compound; system; functional; remark; result
bond scission of adsorbed SiI2CH3 that gives SiICH3* and I* on copper (111); -; optB88-vdW//rev-vdW-DF2; not checked against measurements; reaction energy (each species adsorbed separately) 0.64 eV
elementary step *AlI → *Al + *I on Mo(110); -; r²SCAN+rVV10//rev-vdW-DF2; this method puts whole depositions too far uphill; reaction energy (each species adsorbed separately) -0.53 eV
Ru(0001) bearing 1.0 terrace Cl per nm²; etch step *RuCl + *Cl → RuCl2(g) (the Ru is an adatom, and takes Cl from the terrace), 1.01 nm² cell; RPBE//r²SCAN+rVV10; "not checked against measurements; the open-shell product is less sure"; "reaction energy (to the separated products) 3.94 eV; desorption energy of the gaseous product 3.58 eV"
the reaction CNH* → NH* + C* on Si-terminated C54-TiSi2(111); -; RPBE//rev-vdW-DF2; "not checked against measurements; the surface itself rearranges"; reaction energy (each species adsorbed separately) -1.04 eV
densified amorphous SiO2; reaction Si-O + HF → Si-F + H-O of one molecule with one Si-O bond, mean over 3 typical bonds; r²SCAN+rVV10; "this method missed its lab check on reaction energies; the glass is a bond-switching model; at some sites the attacked bond doesn't fully break"; reaction energy (from the free gas and the empty glass, negative if favourable) 0.38 eV
reaction Ti(C2H5)I3* + H* → TiI3* + C2H6* on Al-terminated Al3Ti(110); -; optB88-vdW//rev-vdW-DF2; this method puts whole depositions too far uphill; reaction energy (each species adsorbed separately) -0.48 eV